Simulation summary

When the reactant complex of the gas-phase reaction MoOF4 + B(OH)(OSiH3)2 → Mo(OB(OSiH3)2)(OH)F4 (singlet; second reactant: a molecular model of boron's hydroxyl; surface modeled: silica) is calculated with PW6B95-D3(BJ)//ωB97X-D3(BJ) (remark: not checked against measurements), the enthalpy at 298 K relative to the separated reactants is -57.8 kJ/mol.

When the reactant complex of the gas-phase abstraction Ru(acac)2(CO)2 + H → Ru(CH3C(O)CHC(CH2)O)(acac)(CO)2 + H2 (doublet; acac: acetylacetonate) is calculated with r²SCAN-D4//ωB97X-D3(BJ) (remark: not checked against measurements), the enthalpy at 298 K relative to the separated reactants is -1.8 kJ/mol.

We ran ωB97M-V//ωB97X-D3(BJ) on an intermediate of the gas-phase ligand exchange Rh(CH2CHCH2)3 + AlH3 → RhH(CH2CHCH2)2 + AlH2(CH2CHCH2) (singlet, with both the old and the new bonds) (remark: not checked against measurements) and found that its enthalpy at 298 K relative to the separated reactants is -103.5 kJ/mol.

When the product complex for SiCl₃(CH₂CH₂CH₃) + Si(OSiH₃)₃ → SiCl₂(CH₂CH₂CH₃) + SiCl(OSiH₃)₃ in the gas phase (doublet; second reactant: a molecular model of an E′ centre, which is a threefold Si with an unpaired electron; surface modeled: silica) is calculated with PW6B95-D3(BJ)//ωB97X-D3(BJ) (remark: not checked against measurements), the enthalpy at 298 K relative to the separated reactants is -62.9 kJ/mol.

We ran PBE0-D3(BJ)//ωB97X-D3(BJ) on the product complex for MoCl₅ + Si(OSiH₃)₃ → MoCl₄ + SiCl(OSiH₃)₃ in the gas phase (triplet; second reactant: a molecular model of an E′ centre, which is a threefold Si with an unpaired electron; surface modeled: silica) (remark: not checked against measurements) and found that its enthalpy at 298 K relative to the separated reactants is -343.8 kJ/mol.

When the reactant complex of the gas-phase reaction Hf(N(CH3)2)3Cp + SiH3NHSiH3 → Hf(N(SiH3)2)(N(CH3)2)3 + CpH (singlet; second reactant: a molecular model of an imide bridge; surface modeled: silicon nitride) is calculated with ωB97M-V//ωB97X-D3(BJ) (remark: not checked against measurements), the enthalpy at 298 K relative to the separated reactants is -34.2 kJ/mol.

When the precursor complex for gas-phase conversion of HfCl₄ and Si(CH₃)(OSiH₃)₃ into Hf(CH₃)Cl₃ and SiCl(OSiH₃)₃ (singlet; second reactant: a molecular model of a methyl; surface modeled: a low-k organosilicate) is calculated with PW6B95-D3(BJ)//ωB97X-D3(BJ) (remark: not checked against measurements), the enthalpy at 298 K relative to the separated reactants is -56.5 kJ/mol.

When the reactant complex of the gas-phase abstraction Ni(tmeda)Cl2 + SiH3 → Ni(tmeda)Cl + SiH3Cl (doublet; tmeda: tetramethylethylenediamine) is calculated with ωB97M-V//ωB97X-D3(BJ) (remark: not checked against measurements), the enthalpy at 298 K relative to the separated reactants is -119.0 kJ/mol.

When the reactant complex of the gas-phase ligand exchange RhCp(CO)2 + AlCl3 → RhCl(CO)2 + AlCpCl2 (singlet) is calculated with PW6B95-D3(BJ)//ωB97X-D3(BJ) (remark: not checked against measurements), the enthalpy at 298 K relative to the separated reactants is -108.7 kJ/mol.

When the reactant complex of the gas-phase ligand exchange Ru(dmpd)2 + Al(CH3)3 → Ru(dmpd)(CH3) + Al(dmpd)(CH3)2 (singlet; dmpd: 2,4-dimethylpentadienyl) is calculated with r²SCAN-D4//ωB97X-D3(BJ) (remark: not checked against measurements), the enthalpy at 298 K relative to the separated reactants is -32.5 kJ/mol.

We ran ωB97M-V//ωB97X-D3(BJ) on the product complex of the gas-phase silylation Ru(EtCp)2 + SiH4 → Ru(EtCp)(SiH3) + EtCpH (singlet; EtCpH: 1-ethylcyclopentadiene) (remark: not checked against measurements) and found that its enthalpy at 298 K relative to the separated reactants is 46.0 kJ/mol.

We ran PBE0-D3(BJ)//ωB97X-D3(BJ) on the reactant complex of the gas-phase abstraction Ni(dmap)2 + OH → Ni(CH3N(CH3)CH2CH(CH2)O)(dmap) + H2O (doublet; dmap: 1-dimethylamino-2-propoxide) (remark: not checked against measurements) and found that its enthalpy at 298 K relative to the separated reactants is -140.5 kJ/mol.